Q: What does strained cells' levels (r2SCAN, without spin-orbit coupling) give for As1 Cu1 Li1 P3 (space group #2) (temperature: 600, bands: hse06, carriers: holes, doping: 19)?
A: The holes' deformation potential is 1.4 eV.

Task: estimate the HSE06 result for ZnTi3O7 (space group Cc).
Answer: calculated least direct gap 4.17 eV, density 4.75 g/cm³ and energy above competing phases 99 meV/atom

Task: estimate the r2SCAN result for Bi1 Fe2 Gd1 O6 (space group #31).
Answer: density 8.13 g/cm³, energy above competing phases 30 meV/atom and cohesive energy 5.37 eV/atom

Task: estimate the r2SCAN result for yttrium palladium borocarbide (space group #139).
Answer: net moment 0.0 μB/atom

Q: What does HSE06 give for beryllium imide (space group #164)?
A: The calculated band gap is 4.6 eV.

Q: What does r2SCAN give for FeNi2Pt (space group P4/mmm)?
A: The density is 12.47 g/cm³, the energy above competing phases is -21 meV/atom, the cohesive energy is 5.16 eV/atom and the states at Fermi level is 0.55 per eV per atom.

Q: What does Boltzmann equation in PET-MAD, on a structure that the potential relaxed and DFT didn't give for Ag4 Al3 Ge3 I1 O12 (space group #218) (temperature: 300)?
A: The mean lattice thermal conductivity at 300 K by the Boltzmann equation in a learned potential is 1.35 W/(m K), the lattice thermal conductivity in its best direction at 300 K by the Boltzmann equation in a learned potential is 1.35 W/(m K), the lattice thermal conductivity in its worst direction at 300 K by the Boltzmann equation in a learned potential is 1.35 W/(m K), the ratio of the best direction's lattice thermal conductivity to the worst's at 300 K by the Boltzmann equation in a learned potential is 1.00, the mean lattice thermal conductivity with one isotope of each element at 300 K by the Boltzmann equation in a learned potential is 1.35 W/(m K) and the mean width of the phonons, as a share of their frequency, at 300 K by the Boltzmann equation in a learned potential is 4.52 %.

Q: What does HSE06 give for Si10 Ta2 W3 (space group #139)?
A: The calculated band gap is 0.0 eV.